DFT results

Crystal & Space group & Case & Functional & Remark & Electron effective mass [m_e] & observed \\
\hline
trigonal lanthanum indium oxide & No. 156 & - & PBE & - & 0.28 & - \\
hexagonal GaI$_3$O$_9$ & No. 173 & +3.6% equibiaxial strain in (0001), other strain components zero & PBE & - & 1.36 & - \\
monoclinic ordered Ge$_{1.5}$Si$_{1.5}$N$_4$ & No. 9 & +2% (010) biaxial strain & PBE & - & 0.35 & - \\
rhombohedral potassium metaniobate & No. 160 & uniaxial [11-20] strain of -0.5% & RPBE & - & 0.76 & - \\
orthorhombic KY$_2$CuS$_4$ & No. 63 & +1% (001) biaxial strain & PBE & doubtful: the differences between the cells may be largely numerical noise or rounding & 0.71 & - \\
monoclinic GeSi$_2$N$_4$ & No. 9 & -1% (001) biaxial strain & GFN1-xTB (tight binding) & - & 0.72 & - \\
orthorhombic tridymite (SiO2) & C2221 & +2% uniaxial strain along [010] & LDA & - & 0.71 & SiO2 (amorphous): electron mass 0.5 m_e (film, tunnelling effective mass, thermally grown thin oxide, Fowler-Nordheim tunnelling) \\
h-boron nitride & No. 194 & -2% (0001) biaxial strain & rev-vdW-DF2 & - & 0.52 & - \\
monoclinic PbGe$_3$S$_4$ & No. 6 & in the PbGe$_3$Se$_4$ lattice & rev-vdW-DF2 & - & 0.38 & - \\
trigonal ordered In$_{0.25}$Ga$_{0.75}$S & No. 156 & - & LDA & - & 0.15 & - \\
trigonal ZrSi$_2$C$_3$ & No. 156 & - & r2SCAN & - & 0.47 & - \\
rhombohedral ordered MgIn$_{0.5}$Ga$_{1.5}$O$_4$ & No. 166 & +1.6% (0001) biaxial strain & r2SCAN & - & 0.29 & - \\
rhombohedral ordered LiTa$_{0.5}$Nb$_{0.5}$O$_3$ & No. 146 & -0.8% (0001) biaxial strain & mBJ & doubtful & 2.08 & - \\
orthorhombic ordered CuIn$_{0.5}$Al$_{0.5}$O$_2$ & No. 44 & -0.5% (100) biaxial strain & PBE & - & 0.53 & - \\
rhombohedral ordered In$_{0.6}$Ga$_{0.4}$P$_{0.8}$As$_{0.2}$ & No. 160 & pressurized to 2 GPa & PBEsol & - & 0.07 & - \\
lead monoselenide & - & two-dimensional (2D) nanosheet, uniaxial strain of +1% in the sheet plane, transverse to the shortest primitive vector, no Poisson relaxation & PBEsol & - & 0.12 & - \\
tetragonal ordered CsGeCl$_{1.5}$Br$_{1.5}$ & No. 115 & - & PBE & - & 0.17 & - \\
monoclinic NbS$_2$Cl$_2$ & No. 12 & uniaxial [100] strain of -2.4% & PBE+D3(BJ) & - & 0.90 & - \\
rhombohedral ordered CdS$_{0.6}$Se$_{0.4}$ & No. 160 & pressurized to 4 GPa & PBEsol & - & 0.09 & - \\
tetragonal Ba$_3$ZrSn$_2$O$_9$ & No. 123 & - & r2SCAN & - & 0.28 & - \\
orthorhombic yttrium orthotantalate & No. 65 & - & LDA & doubtful & 0.85 & - \\
trigonal cadmium(II) sulfide & No. 156 & +3% (0001) biaxial strain & PBEsol & - & 0.11 & unstrained CdS (P63mc): electron mass 0.2 m_e (0 K) \\
rhombohedral ordered MgSn$_{0.5}$Ge$_{0.5}$O$_3$ & No. 146 & - & LDA & - & 0.33 & - \\
La2ScInO6 & P21/c & +2.25% shear strain between [010] and [001] & PBE & - & 0.59 & - \\
orthorhombic ordered W$_{0.75}$Mo$_{0.25}$SeTe & No. 25 & uniaxial ε_[001] = -3%, ε$_⊥$ = 0 & rev-vdW-DF2 & - & 0.54 & - \\
rhombohedral ordered Cd$_{0.25}$Zn$_{0.75}$S$_{0.25}$Se$_{0.75}$ & No. 160 & uniaxial ε_[1-100] = +2%, ε$_⊥$ = 0 & LDA & - & 0.09 & - \\
trigonal ordered Al$_{0.5}$Ga$_{0.5}$N & No. 156 & uniaxial [1-100] strain of -0.5% & TASK & - & 0.25 & - \\
monoclinic Ga$_2$AlBAs$_4$ & No. 6 & uniaxial ε_[100] = +1.5%, ε$_⊥$ = 0 & PBE & - & 0.19 & - \\
niobium tungsten rhenium sulfide (NbW₂ReS₈) & Pmm2, #25 & -0.8% uniaxial strain along [001] & GFN1-xTB (tight binding) & doubtful: it relaxed to a cell whose proportions differ from the given one's by over 8% & 2.45 & - \\
ordered WSe$_{1.5}$S$_{0.5}$ & - & two-dimensional (2D) nanosheet, in-plane ε$_{xx}$ = ε$_{yy}$ = +1% & r2SCAN+rVV10 & - & 0.32 & - \\
cubic barium metastannate & No. 221 & uniaxial [001] strain of +1% & LDA & - & 0.14 & BaSnO3 (Pm-3m): electron mass 0.35 m_e (film, 9e+19 carriers per cm³, La-doped, heteroepitaxial on SrTiO3, IR spectroscopy) \\
cubic Mg$_2$AlTaO$_6$ & No. 225 & - & PW91 & - & 0.32 & - \\